When K adatom on free-standing 1H-WSe₂ monolayer with a W monovacancy (at the transition state for crossing the sheet) is calculated with r2SCAN+rVV10, the z (mid-plane of the sheet = 0) is 1.80 angstrom, the Bader charge of K is 0.75 e, the Hirshfeld spin moment of K is 0.00 Bohr magnetons, the net spin moment is 1 Bohr magnetons, the nearest-neighbour K–Se distance is 2.70 angstrom and the structural deformation energy of the sheet is 2.45 eV.
When the reaction CH3* + H* → CH4(g) (recombinative desorption) at two neighbouring top atoms (Ga-CH3 and Ga-H) on otherwise H-terminated GaN(0001) with one Si atom substituted at the nearest equivalent top-layer site not bonded to the reaction site (three-quarters of the surface atoms H-terminated, A = 1.05 nm² per cell) is calculated with transition-state theory on r2SCAN+rVV10 (remark: this method missed its lab check on barriers), the log10 of k in 1/s for the activated step at a temperature of 700 °C is -0.5, the log10 of k in 1/s for the activated step at a temperature of 900 °C is 1.9 and the log10 of k in 1/s for the activated step at a temperature of 1100 °C is 3.6.
When ring-closed C(C(CH)(CH₂))CCHC(CH₂)CHCH adsorbed on ruthenium (101̄5) is calculated with rev-vdW-DF2, the shortest adsorbate-to-substrate C–Ru bond distance is 2.04 angstrom and the largest C-C bond length inside the adsorbate is 1.49 angstrom.
We ran PBEsol ΔSCF on HSE06 geometries on an O atom (bonded to 2 Si at 1.63 to 1.65 Å with an angle of 153°; 3.2 Å from the defect's centre; 0.9 Å into the amorphous SiO2 from the interface) at an N dangling bond (backed by two Si) with Se in place of the N (charge 0; 2.1 Å into the amorphous SiO2 from the interface) in a stack of nitrided SiO2 on Si(001) (remark: atoms' shifts narrowly missed their lab check; one small model of the interface) and found that its ΔEB(O 1s) referenced to the average line position inside the a-SiO₂ layer without the defect is -0.71 eV, its oxygen 1s chemical shift excluding final-state screening, referred to the average photoemission line inside the amorphous SiO₂ film without the defect is 0.26 eV and its O 1s final-state shift, referenced to the mean peak position in the interior of the pristine amorphous SiO₂ is -0.97 eV.
We ran scalar-relativistic LDA on an isolated As⁰–Pd⁰ atom pair (lowest state found, E(AB) − E(A) − E(B)) (remark: not checked against measurements) and found that its V(r = 2.2 Å) is -3.088 eV.
When a pair made of H at an interstitial site and N-site C in β-Si₃N₄ (charge 0, Cs symmetry, local vibrational mode: the highest of 2, mainly a stretch of C-H) is calculated with PBEsol at r2SCAN's lattice, the harmonic wavenumber ν̃ is 2850 1/cm.
When Pt2Mo-type VNi₂ (J ∥ [100] on (001), single crystal, Fuchs-Sondheimer-type diffuse surfaces with p = 0) is calculated with r2SCAN + a Boltzmann size-effect model (remark: not checked against measurements; its bulk resistivity comes from a calculation that missed its lab check), the resistivity at 295 K for a film thickness of 5 nm is 11.3 micro-ohm cm, the resistivity at 295 K for a film thickness of 10 nm is 10.2 micro-ohm cm and the resistivity at 295 K for a film thickness of 20 nm is 9.65 micro-ohm cm.
We ran DFT-r2SCAN on F-site C in rhombohedral YOF and found that its minimum C–Y interatomic distance in charge state -3 is 2.21 angstrom and its carbon displacement from the lattice site in the -3 charge state is 0.04 angstrom.
When the reaction Mo(C₄H₆)(CO)(g) + e⁻ → Mo(C₄H₆)⁻(g) + CO(g) (ligand: butadiene) is calculated with ωB97M-V//ωB97X-D3(BJ) (remark: not checked against measurements; a ground state's spin is unsure), the thermochemical threshold at 0 K is 1.35 eV.
We ran LAK on r2SCAN geometries on an O atom (bonded to 2 Ga and 1 Zn; 2.99 Å from the defect) at interstitial H (charge +1; as a hydroxyl; nearest metals Zn at 2.2 Å, Zn at 2.4 Å, Ga at 2.4 Å, Zn at 2.5 Å and Zn at 2.5 Å) in amorphous indium gallium zinc oxide with an atomic ratio of In:Ga:Zn = 1:3:2 (remark: such values missed their lab check; a learned potential made the glass) and found that its electric quadrupole coupling constant C_Q of the O-17 nucleus is 3.69 MHz.
When the gas-phase reaction BiMe2(iPr) → BiMe2 + iPr is calculated with a collision-limit estimate on CCSD(T)//PBE0-D3(BJ) (remark: not checked against measurements), the log₁₀ of the upper-bound high-pressure-limit rate coefficient in s⁻¹ at 200 °C is -2.1, the log₁₀ of the upper-bound high-pressure-limit rate coefficient in s⁻¹ at 300 °C is 1.7 and the log₁₀ of the upper-bound high-pressure-limit rate coefficient in s⁻¹ at 400 °C is 4.3.
When the reaction Si2H6* → 2 SiH3* on Mo(110) precovered with 7.1 F per nm² (1.12 nm² cell) is calculated with harmonic transition-state theory on RPBE//rev-vdW-DF2 (remark: the layer rearranges into a higher form than its reference, and a lower one may exist; an adsorbate has partly split; an adsorbed state may be short-lived; it may split as it lands; further bonds break past the saddle), the log10 of the forward rate constant in s⁻¹ at 200 °C is 9.9, the log10 of the forward rate constant in s⁻¹ at 300 °C is 10.4 and the log10 of the forward rate constant in s⁻¹ at 400 °C is 10.8.
When a single Rh adatom on Rh(110) is calculated with DFT-PBEsol (remark: the same calculation in r2SCAN+rVV10 missed its lab check on metal adatoms; functionals disagree on its spin), the adsorption energy referenced to the isolated gas-phase atom (negative if bound) is -6.024 eV.
When the bond scission of adsorbed WOF₂ that gives WF₂* and O* on tungsten (110) is calculated with harmonic transition-state theory on r2SCAN+rVV10//rev-vdW-DF2 (remark: the same calculation in rev-vdW-DF2 missed its lab check on barriers; the barrier may be too low, as DFT didn't follow the whole path), the log10 of the forward rate constant in s⁻¹ at 200 °C is 9.8, the log10 of the forward rate constant in s⁻¹ at 300 °C is 10.3, the log10 of the forward rate constant in s⁻¹ at 400 °C is 10.6, the log10(k_rev/s⁻¹) at 300 °C, per site at unit coverages is 3.8 and the log10 of the fraction of gas-phase collisions with the surface that lead to reaction at 300 °C is 0.0.
When the initial uptake of bis(ethylcyclopentadienyl)ruthenium after the inhibitor chlorotrimethylsilane (100 Pa; a full layer wherever it stays) on bare Ru(0001) against amorphous Si₃N₄ having 4.3 NH₂ and 4.3 NH sites per nm² (precursor pressure of 10 Pa) is calculated with transition-state theory on optB88-vdW//r2SCAN+rVV10 (no better than guessing on published processes) (remark: r2SCAN+rVV10 missed its lab check on sticking probabilities; first steps on ideal surfaces, not a film's selectivity; one patch of a glass that a learned potential made; the slab has a lower form; this approach missed its lab check on selectivity; uptake on Ru(0001) may be too high; uptake on Si3N4 is rough), the log10 of the uptake rate ratio of Ru(0001) to Si₃N₄ at 150 °C is 20.4 and the log10 of the uptake rate ratio of Ru(0001) to Si₃N₄ at 250 °C is 17.5.
We ran ωB97M-V/SMD//B3LYP-D4 with 12 explicit outer waters on aqueous [Fe(C2H4O7P2)(H2O)4]²⁻ (octahedral, quintet, ligand bound by 2 phosphoryl O, protonated at alcohol O; ligand, in any protonation state: 1-hydroxyethane-1,1-diphosphonate) and found that its combined IAO charge of all outer-sphere H2O molecules is -0.54 e.
When an isolated pair of neutral Cl and Ge atoms (lowest electronic state found, classical scattering by the repulsive part of the potential, by centre-of-mass energy) is calculated with scalar-relativistic Hartree-Fock (remark: not checked against measurements), the σm at 100 eV is 3.60 Å², the σm at 300 eV is 2.05 Å², the σm at 1000 eV is 1.03 Å² and the σm at 3000 eV is 0.495 Å².
When an O atom (bonded to 1 In and 2 Ga at 1.81 to 2.31 Å) in amorphous In-Ga oxide (In:Ga = 3:1) (defect-free, quenched sample 3) is calculated with DFT-r2SCAN (remark: such values missed their lab check; a learned potential made the glass), the electric quadrupole coupling constant C_Q of the O-17 nucleus is 6.07 MHz and the quadrupolar asymmetry is 0.21.
When a Ga dangling bond (backed by two As and one O) with added F near the interface of Al2O3 on cation-terminated In0.5Ga0.5As(001) (depth 0.4 Å in In₀.₅Ga₀.₅As from interface 1, upper cation-terminated In₀.₅Ga₀.₅As(001)/Al₂O₃ interface) is calculated with DFT-HSE06 (remark: one site in one model), the integrated spin density in charge state 0 is 0.00 Bohr magnetons, the shortest bond distance from the F atom, to a neighbouring Ga, charge state 0 is 1.794 angstrom and the IAO-based partial atomic charge on F at total charge 0 is -0.55 e.
When tetrakis(dimethylamido)hafnium adsorbed on a full inhibitor layer of aniline (bound by aniline + OH* → C6H6N* + H2O; 3.9 per nm²), less one molecule per cell, on non-crystalline Ta₂O₅ with 4.7 surface OH groups per square nanometer (supercell area 1.27 nm², p_gas = 10 Pa) is calculated with transition-state theory on HSE06-D3(BJ)//r2SCAN+rVV10 (remark: not checked against measurements; one patch of a glass that a learned potential made; the slab has a lower form; with estimated vibrations), the log10 of the equilibrium site occupancy (fraction of sites) by the intact molecule at 250 °C, neglecting reactions is -8.2.
We ran PBE0-D3(BJ)//ωB97X-D3(BJ) on gaseous MnF2 (name: manganese difluoride) (remark: not checked against measurements) and found that its vertical ionization energy is 11.60 eV, its ionization energy (adiabatic) is 11.07 eV, its electron affinity at the fixed neutral geometry is 0.96 eV, its adiabatic electron affinity Eea is 0.97 eV and its vertical detachment energy of the anion is 1.03 eV.
We ran harmonic transition-state theory on optB88-vdW//rev-vdW-DF2 on the reaction CCHCH2O* → CCHCHO* + H* on Co(0001) (remark: the same calculation in rev-vdW-DF2 missed its lab check on barriers) and found that its log10 of the forward rate constant in s⁻¹ at 200 °C is 5.9, its log10 of the forward rate constant in s⁻¹ at 300 °C is 7.2, its log10 of the forward rate constant in s⁻¹ at 400 °C is 8.1 and its log10(k_rev/s⁻¹) at 300 °C, per site at unit coverages is 3.6.
When the reaction EtSH → SEt* + H* (dissociative adsorption) on pristine Cu(111) surface (slab model with a 0.88 nm² lateral cell) is calculated with r2SCAN+rVV10, the Bader partial charge of the reacting sulfur atom at the transition state is -0.25 e and the Bader partial charge of the reacting hydrogen atom at the transition state is -0.04 e.
We ran DLPNO-CCSD(T)/CBS//B3LYP-D4 plus ωB97M-V/SMD solvation on the cleavage of the Si–O bond of Si(OH)₃-OH by HF in the presence of H₃O⁺ in water (associative route in 1 M pre-associated etchant with 3 extra explicit solvent waters) (remark: this method missed its lab check) and found that its ΔG of the reactant complex vs. separated reactants (25 °C) is 28.1 kJ/mol, its G_rel of the 1st TS (Si–F formation with 3-fold H transfer, 25 °C, separated reactants as reference) is 67.3 kJ/mol, its G_rel of the intermediate (adduct, 25 °C, separated reactants as reference) is 12.2 kJ/mol, its Gibbs free energy of TS2 (Si–O bond cleavage) relative to the separated reactants at 25 °C is 20.6 kJ/mol and its ΔG of the product complex vs. separated reactants (25 °C) is -7.0 kJ/mol.
When C-site Ta in 3C-SiC in F4̄3m (q = +3, Ta relaxed off-site to a vacancy–interstitial-like geometry, no electron–phonon scattering, defect density 1e20 cm⁻³) is calculated with PBEsol (partly with r2SCAN force constants) + T-matrix and Boltzmann transport (remark: the same calculation in r2SCAN missed its lab check on dopants that give free carriers; the defect's scattering is probably a little low; may not be converged in the phonon mesh), the suppression of the phonon thermal conductivity at 300 K is 78 % and the additional thermal resistivity at 300 K is 7.5 m K/kW.
When the aqueous reaction SiF₃-N(SiH₃)₂ + H₂PO₄⁻ (Si–N scission, SiN_x cluster model) (3 additional explicit H₂O, etchant at 1 mol L⁻¹, associative reaction path) is calculated with ωB97M-V/SMD//B3LYP-D4 (remark: this method missed its lab check; another path, with a much lower barrier, may be taken instead; ωB97M-V's Si-N barriers are far below those from measured etch rates), the overall free-energy barrier ΔG‡ (25 °C, largest climb from the reactants or any earlier minimum) is 34.1 kJ/mol, the log10 k (Eyring, per bond, k in s⁻¹, 25 °C, 1 M etchant) is 6.8 and the per-bond log_10(k_TST/L mol⁻¹ s⁻¹) at 25 °C in the dilute limit is 6.8.
When C on Al's site next to a vacancy of Al in α-Al2O3 in R-3c (charge 0, spin 1, about C1 symmetry, nucleus: Al with 6 O at 1.89 to 1.95 Å, part of the defect, 3.71 Å from the atom with the most spin) is calculated with DFT-HSE06 (remark: the ground state is unsure), the quadrupole coupling constant CQ(²⁷Al) is 3.74 MHz, the η_EFG is 0.16 and the Voronoi spin population of the atom is 0.000 electrons.
We ran transition-state theory on rev-vdW-DF2//r2SCAN+rVV10 on the reaction O-H* + Ru(tmm)(CO)3 → O-Ru(CO)3(tmm·H)* (Ru(tmm)(CO)3 = tricarbonyl(trimethylenemethane)ruthenium) at a full inhibitor layer of (tert-butyl)(dimethylamino)dimethylsilane (bound by SiMe2(tBu)(NMe2) + H* → SiC6H15* + C2H7N; 2.1 per nm²), less one molecule per cell, on amorphous SiO2 with 4.1 OH per nm² (1.45 nm² cell, gas at 10 Pa) (remark: not checked against measurements; from a constrained structure, not a true saddle; one patch of a glass that a learned potential made; the product can fall back, so it assumes a further step that takes 1 s; the slab has a lower form; with estimated vibrations) and found that its base-10 logarithm of the per-site net rate in s⁻¹ at 150 °C, assuming no competing reactions is -12.8, its base-10 logarithm of the per-site net rate in s⁻¹ at 250 °C, assuming no competing reactions is -13.1 and its base-10 logarithm of the per-site net rate in s⁻¹ at 350 °C, assuming no competing reactions is -13.3.
We ran optB88-vdW//rev-vdW-DF2 on SiH2I adsorbed on Si-terminated tetragonal MoSi2(112) precovered with 12.1 O per nm² (1.24 nm² cell) (remark: the same calculation in rev-vdW-DF2 missed its lab check on clean surfaces; the surface itself rearranges; the layer has a lower arrangement that the search missed; may include a further rebuilding of the surface) and found that its formation energy E_f with respect to gaseous SiH₄, HI and H₂ is -1.34 eV and its ΔE_ads relative to the clean surface (positive = weaker adsorption) is 0.44 eV.
When the reaction O(surface) + 2 HF(g) → 2 F(surface) + H2O(g) on fluorine-modified In₂O₃(111) (bixbyite, bare starting surface, 3.4 substitutions/nm², each replacing one O with 2 F) (periodic surface cell, 1.78 nm² in area) is calculated with RPBE//r2SCAN+rVV10 (remark: not checked against measurements; a rebuilt layer, which a real surface needn't reach), the avg. reaction energy, zero to current coverage is -1.26 eV and the average reaction energy from 1.7 per nm² to this coverage is -0.82 eV.
When a pair made of O-site F and Zn-site Cu in wurtzite ZnO in P6₃mc (minimum-energy configuration at every charge state) is calculated with DFT-HSE06 (remark: not checked against measurements), the donor level (+/0) above Ev is 2.13 eV, the ∂(ε(+1/0) − E_VBM)/∂P is 1 meV/GPa and the ∂(E_CBM − ε(+1/0))/∂P is 15 meV/GPa.
When a slab model of the monoclinic Hf₀.₅Zr₀.₅O₂ (110) surface (P21/c, free-standing, 8 cation layers) (Hf and Zr ordered on alternate planes, bare slab biaxially strained by -3%) is calculated with r2SCAN+rVV10 (remark: not checked against measurements), the ECN of cation layer 7 from the higher-vacuum-level face is 6.6 and the ECN of cation layer 8 from the higher-vacuum-level face is 5.3.